Within LDA, the (100) face of Hg2SeTe in P-4m2 (15.7 Å film) is found to have an IP of 5.08 eV.
Within r2SCAN, a Sn dopant on an As site (site 1 of 2) in Ga5N2As2Sb in R3m (1 in 8) is found to have a lattice parameter along the a axis of 3.741 Å, a lattice constant c of 47.64 Å, an average distance from the dopant site to its 4 nearest neighbors of 2.553 Å and a ΔV_atom/V_atom of 1.346 %.
Within RS-DDH, Au substituting for Si in Mg2SiO4 in P-3m1 (1 in 6) (remark: doubtful) is found to have a calculated widest DOS gap near the Fermi level EF of 4.578 eV. In experiments on undoped Mg2SiO4 (forsterite, Pnma), the optical gap is 7.5 eV (single crystal, onset of absorption, possibly excitonic, band gap may be higher, optical transmission).
Within r2SCAN, La4PSb3 in Cmmm is found to have a mean atomic volume of 33.4 Å³/atom.
CrMo2CN2 in P-6m2 was studied in HSE06, where its DOS within ~0.2 eV of EF equals 0.414 states/eV per atom.
Rb2HgGeSe4 in I-4 was studied in HSE06, where its mean atomic volume equals 33.1 Å³/atom.
TaGe2 in P6222 was studied in r2SCAN, where its DOS within ~0.4 eV of EF equals 0.304 states/eV per atom.
Within r2SCAN, the (10-10) face of Zr3PtNi2Zn3 in P-62m (12.0 Å film) is found to have a DOS within ~0.2 eV of EF of 0.718 states/eV per atom.
A (100) film of Rb2NbO3F (about 10 Å thick) was studied in vdW-DF3-opt1, where its calculated lowest direct bandgap equals 1.222 eV.
Cd3ZnSe4 in P-43m was studied in HSE06, where its calculated widest DOS gap near the Fermi level EF equals 1.663 eV and its calculated energy separation between the highest filled and lowest empty states equals 1.663 eV.
A neutral vacant Ge site (site 3 of 4) in Y4Ge7 in P21 (44-atom cell, Y-rich) was studied in r2SCAN, where its energy of formation equals -1.20 eV.
A neutral vacant C site (next to 6 Ta) in Zr2Ta2MoC5 in C2/m (30-atom cell, from the pure elements) was studied in HSE06 (remark: doubtful: it includes the strain energy of another functional's geometry), where its energy of formation equals 0.37 eV.
Within PBEsol, the (100) face of Zn2SnSiAs4 in I-42m (14.2 Å film) is found to have an IP of 5.04 eV.
Within PBEsol, a Sn dopant on a P site (site 2 of 2) in In5P3As2 in C2/m (1 in 9) is found to have a lattice parameter along the a axis of 6.788 Å, a b lattice parameter of 3.935 Å, a lattice constant c of 16.42 Å, an average distance from the dopant site to its 6 nearest neighbors of 2.973 Å and a ΔV_atom/V_atom of 2.270 %.
A Rh dopant on an Ir site in Ca2La2Ir in P2/m (1 in 6) was studied in r2SCAN+SOC, where its DOS within ~0.4 eV of EF equals 0.895 states/eV per atom.
Ga2Te2S3 in C2/m was studied in BEEF-vdW, where its bulk modulus equals 13 GPa.